DFT results

With r²SCAN+SOC, we obtain for HfPSe [Immm] a calculated E_gap of 0.00 eV.
Calculations on hexagonal zinc sulphide (ZnS) [P63mc] (+3% biaxial strain in the (0001) plane, other dimensions held) with HSE yield a calculated E_gap of 3.01 eV. In experiments on unstrained ZnS (sphalerite, F-43m), the band gap is 3.6 eV (at Γ).
Calculations on tetragonal ordered In0.5Ga0.5Bi [I-42d] with HSE yield a calculated E_gap of 0.00 eV.
With M06, we obtain for Al2Ga2S5Se [C2] a calculated E_gap of 2.79 eV.
Calculations on rhombohedral SrMgCu2 [R3m] (on the lattice of SrMgZn2) with HSEsol yield a calculated E_gap of 0.00 eV.
With HSE, we obtain for Cd2SnO4 [Pbam] (+3.6% shear strain between [001] and [010]) a calculated E_gap of 2.11 eV.
Calculations on orthorhombic PdAgO2 [Pmmm] with PBEsol+DMFT yield a calculated E_gap of 0.00 eV.
Calculations on rhombohedral potassium hexafluoroaurate (KAuF6) [R-3] (on the lattice of RbAuF6) with HSE yield a calculated E_gap of 4.46 eV.
Calculations on Rb3KI4 [Cmmm] (-1% biaxial strain in the (001) plane) with HSE yield a calculated E_gap of 4.85 eV.
With DD-PBE0, we obtain for rhombohedral LiFeF6 [R-3] (on the lattice of LiOsF6) a calculated E_gap of 5.69 eV.
With LDA, we obtain for tetragonal calcium chloride a calculated E_gap of 5.06 eV. As measured, CaCl2 (Pnnm) has a band gap of 10.5 eV (single crystal, XPS and quantum yield).
Calculations on tetragonal Pd5SnP [P4/mmm] with rMS-RPBEl yield a calculated E_gap of 0.00 eV.
Calculations on orthorhombic ZrTa2C3 [Immm] with HSE yield a calculated E_gap of 0.00 eV.
With LDA (VWN), we obtain for monoclinic CuAl [P2/m] a calculated E_gap of 0.00 eV. As measured, CuAl (body-centered orthorhombic) has a band gap of 0 eV (metallic, no gap).
Calculations on CaZn2 [Fd-3m] with MS-PBEl yield a calculated E_gap of 0.00 eV.
Calculations on tetragonal niobium tetratelluride (NbTe4) [P4/mcc] with HSE yield a calculated E_gap of 0.00 eV. As measured, it has a band gap of 0 eV (metallic, no gap).
Calculations on tetragonal Li2AgBiS4 [I-42m] with HSE yield a calculated E_gap of 1.37 eV.
With Hartree-Fock+SOC, we obtain for monoclinic GeBiTe2Se [C2] a calculated E_gap of 4.33 eV.
With M06-SX, we obtain for tetragonal PtSeO4 [I-4] a calculated E_gap of 3.47 eV.
With PBE0, we obtain for NaAlAsH [P63mc] (at 12 GPa) a calculated E_gap of 3.21 eV.
With PBE0-1/3, we obtain for trigonal ordered Hf0.75Zr0.25Se2 [P-3m1] (at 4 GPa) a calculated E_gap of 1.58 eV.
Calculations on orthorhombic ordered Si0.5Sn0.5O2 [Cmmm] with r²SCAN yield a calculated E_gap of 3.02 eV.
Calculations on tetragonal Co2RuSi2 [I4/mmm] (+1% biaxial strain in the (001) plane) with GGA-PBEsol yield a calculated E_gap of 0.00 eV.
With PBEsol0, we obtain for tetragonal ordered In0.2Ga0.4Al0.4Sb [I-4m2] a calculated E_gap of 1.66 eV.